First-principles data

bare Pt(111) versus amorphous HfO2 with 6.7 OH per nm², initial uptake of MoO2Cl2 after the inhibitor 3-hexyne (100 Pa; a layer with a one-molecule gap in each cell wherever it stays), precursor at 10 Pa | transition-state theory on optB88-vdW//r2SCAN+rVV10 (no better than guessing on published processes) (remark: r2SCAN+rVV10 missed its lab check on sticking probabilities; first steps on ideal surfaces, not a film's selectivity; one patch of a glass that a learned potential made; the limits are for a further step that takes 1 s or no time; this approach missed its lab check on selectivity; uptake on Pt(111) is rough) | lower bound on the base-10 logarithm of the uptake rate on Pt(111) relative to HfO2 at 250 °C: -6.4 | lower bound on the base-10 logarithm of the uptake rate on Pt(111) relative to HfO2 at 400 °C: -8.8 | lower bound on the base-10 logarithm of the uptake rate on Pt(111) relative to HfO2 at 550 °C: -10.2 | upper bound for the uptake rate on Pt(111) relative to that on HfO2, as log10, at 250 °C: 0.0 | upper bound for the uptake rate on Pt(111) relative to that on HfO2, as log10, at 400 °C: 0.0 | upper bound for the uptake rate on Pt(111) relative to that on HfO2, as log10, at 550 °C: 0.0
SiMe3(NMe2) adsorbed on dried amorphous SiO2, with strained, exposed Si and 1.4 free OH per nm², coverage 0.69 per nm², intact | r2SCAN+rVV10 (remark: one small patch, and a learned potential made the glass; the surface is metastable, as it has a lower form) | shortest bond from adsorbate N to surface Si: 1.94 Å | largest change in silicon-nitrogen bond length on adsorption: 0.133 Å | largest change in carbon-nitrogen bond length on adsorption: 0.054 Å | largest change in silicon-carbon bond length on adsorption: -0.022 Å
initially clean Si(100)-p(2×2) (asymmetric dimers) with 1.7 HF/nm² added, recoil ejection of F from the surface, single trajectory, topmost F bonded to 1 surface Si atom and given 6.825 eV of kinetic energy along the outward normal, 1.18 nm² supercell, T = 0 K | r2SCAN molecular dynamics | outward normal displacement of F at t = 6.76 fs: 0.53 Å | outward normal displacement of F at t = 14.83 fs: 1.06 Å | outward normal displacement of F at t = 23.83 fs: 1.54 Å | outward normal displacement of F at t = 35.83 fs: 2.04 Å | outward normal displacement of F at t = 49.33 fs: 2.51 Å
oxidative reaction of CH3C(O)OOH with the Ge–Ge linkage of Ge(GeH3)(OH)2–GeH3 (a molecular model of germanium) in aqueous medium, 3 additional explicit water molecules, 1 M etchant, stepwise oxidation | ωB97M-V/SMD//B3LYP-D4 (remark: this method missed its lab check; the change with temperature is unreliable; ωB97M-V's barriers for Ge and SiGe are far above those from measured etch rates) | Gibbs energy of activation at 80 °C taken as the largest increase from the reactants or any preceding minimum: 128.1 kJ mol⁻¹ | decadic logarithm of the Eyring–Polanyi rate per bond in s⁻¹ at 80 °C with etchant at 1 mol dm⁻³: -6.1
the gas-phase ion-pair formation e⁻ + ZnH(SMe) → ZnH⁺ + SMe⁻ + e⁻ | CCSD(T)//ωB97X-D3(BJ) (remark: not checked against measurements) | thermodynamic threshold (T = 0 K): 9.47 eV
amorphous phase of Hf2Si2O5N2, reaction Hf-N + NH3 → Hf-NH2 + H-N of one molecule with one Hf-N bond, site selected as typical, Hf–N distance 2.38 Å, first shell of 4 O and 2 N for the attacked Hf, 2 Si and 2 Hf for the leaving N, Hf–N–neighbor angles 94°, 96°, 141° | r2SCAN on r2SCAN+rVV10 geometries (remark: barely checked against measurements; a learned potential made the glass; other bonds change too; probably about 0.2 eV too low, to judge by coupled cluster on molecules; the search is unsure in glasses with a metal; the highest of 2 saddles) | transition-state energy relative to the gas-phase molecule and pristine glass: 2.16 eV | transition-state energy above the molecule's lowest state beside the bond: 1.84 eV
a-InZnO (In:Zn = 1:3), O atom (bonded to 2 In and 2 Zn; 3.34 Å from the defect) at an O vacancy (charge 0; the missing O was bonded to 3 In and 1 Zn; nearest metals In at 2.0 Å, In at 2.0 Å, In at 2.7 Å, Zn at 2.7 Å and Zn at 2.9 Å) | LAK on r2SCAN geometries (remark: such values missed their lab check; a learned potential made the glass; it may ionize in a larger cell) | ¹⁷O C_Q: 3.08 MHz
Pca2₁ Hf0.5Zr0.5O2 with 12.5% Gd on cation sites, compensated by vacancies on 3.12% of O sites, single-domain (111) epitaxial film at +2% in-plane biaxial strain, single Hf14Zr14Gd4O62 SQS, 1 ∥ long axis, 3 ∥ polarization defined relative to the fluorite phase | r2SCAN+rVV10 (remark: not checked against measurements; the polar phase is strongly distorted; functionals disagree widely) | piezoelectric tensor element e33: -0.45 C/m2
NiSi2 (Fm-3m), [100](001) slip, interplanar spacing at the slip plane 1.31 Å, 2% biaxial tensile strain in the slip plane | RPBE on r2SCAN geometries (remark: not checked against measurements) | unstable stacking-fault energy, also relaxed sideways: 1231 mJ/m²
reaction Ni(tmeda)Cl2* → Ni(tmeda)Cl* + Cl* on Ni-terminated δ-Ni2Si(100) (axes b < a < c), tmeda: tetramethylethylenediamine | RPBE//rev-vdW-DF2 (remark: this method puts whole depositions too far uphill; may be bound too weakly, as this method favours another spin) | reaction energy with each species adsorbed separately: -0.93 eV
amorphous carbon-doped silicon oxide (SiCOH) with a methyl/Si molar ratio of unity (represented by Si22C22O33H66), reaction Si-CH3 + H2 → Si-H + CH4 of one molecule with one Si-CH3 bond, at the bond with the lowest-energy activated complex found | r2SCAN+rVV10 (remark: barely checked against measurements; the glass is a bond-switching model; probably about 0.2 eV too low, to judge by coupled cluster on molecules) | transition-state energy above the molecule's lowest state beside the bond: 2.84 eV
an isolated pair of neutral H and He atoms, lowest electronic state found, relative to the separate atoms | scalar-relativistic LDA (remark: not checked against measurements) | pair potential V(r) at r = 0.05 Å: 469.8 eV | pair potential V(r) at r = 0.07 Å: 307.8 eV | pair potential V(r) at r = 0.1 Å: 188.9 eV | pair potential V(r) at r = 0.125 Å: 135.3 eV | pair potential V(r) at r = 0.15 Å: 101.0 eV | pair potential V(r) at r = 0.2 Å: 60.90 eV